Computed values

According to RPBE//rev-vdW-DF2, the reaction Ru(tmm)(CO)3* → Ru(tmm)(CO)2* + CO* on Ru(0001) (tmm: trimethylenemethane) (remark: the saddle is mainly another motion than the bond's breaking) has a reaction barrier measured from the adsorbed reactant of 0.30 eV and a TS energy vs. gas-phase reactant of -0.78 eV. At the rev-vdW-DF2 level, the surface reaction Al(C₂H₅)F_ads → AlF_ads + C₂H₅_ads at the Al/Rh-terminated (110) surface of RhAl (remark: this method missed its lab check) shows a reaction barrier measured from the adsorbed reactant of 0.62 eV. According to RPBE//rev-vdW-DF2, the reaction CH3NHCH2* → CH3NHCH* + H* on Rh(111) has a reaction barrier measured from the adsorbed reactant of 0.57 eV. At the rev-vdW-DF2 level, the reaction Mo(PF)F2* → MoF2* + PF* on Mo(110) (remark: this method missed its lab check) shows a reaction barrier measured from the adsorbed reactant of 0.39 eV. According to r2SCAN+rVV10//rev-vdW-DF2, the ligand detachment step from IrO(hfac)* to IrO* + hfac* at the Ir(111) surface (hfac: hexafluoroacetylacetonate) (remark: the same calculation in rev-vdW-DF2 missed its lab check) has a reaction barrier measured from the adsorbed reactant of 0.67 eV. According to optB88-vdW//rev-vdW-DF2, the reaction NH* → H* + N* on Co/Si-terminated CoSi(100) (remark: the same calculation in rev-vdW-DF2 missed its lab check) has a reaction barrier measured from the adsorbed reactant of 1.44 eV. At the optB88-vdW//rev-vdW-DF2 level, the reaction TiCp2* → Ti(cyclo[CCHCHCHCH])(Cp)* + H* on N/Ti-terminated TiN(100) (remark: the same calculation in rev-vdW-DF2 missed its lab check) shows a reaction barrier measured from the adsorbed reactant of 0.77 eV. According to RPBE//rev-vdW-DF2, the reaction Sc(Me-amd)3* → Sc(CH3NC(CH3)NCH2)(Me-amd)2* + H* on Al/Sc-terminated Al3Sc(111) (Me-amd: N,N'-dimethylacetamidinate) (remark: the reactant is unbound in this method, so this means little) has a reaction barrier measured from the adsorbed reactant of 1.17 eV. According to RPBE//rev-vdW-DF2, the reaction Ir(Cp)* → Ir* + (Cp)* on Si-terminated IrSi(011) (axes b < a < c) (remark: a much lower path may exist; DFT didn't follow the whole path) has a reaction barrier measured from the adsorbed reactant of 2.22 eV. At the optB88-vdW//rev-vdW-DF2 level, the surface reaction Al(C₂H₅)F_ads → AlF_ads + C₂H₅_ads at the Al/Co-terminated (110) surface of CoAl (remark: the same calculation in rev-vdW-DF2 missed its lab check) shows a reaction barrier measured from the adsorbed reactant of 0.35 eV. According to RPBE//rev-vdW-DF2, the reaction CH2CHCHC* → CHCHCHC* + H* on Al-terminated θ-CuAl2(001) has a reaction barrier measured from the adsorbed reactant of 1.39 eV. At the r2SCAN+rVV10//rev-vdW-DF2 level, HCHO* → CH₂* + O* on Ni/Si-terminated NiSi(111) (remark: the same calculation in rev-vdW-DF2 missed its lab check) shows a reaction barrier measured from the adsorbed reactant of 0.80 eV and a TS energy vs. gas-phase reactant of -1.72 eV.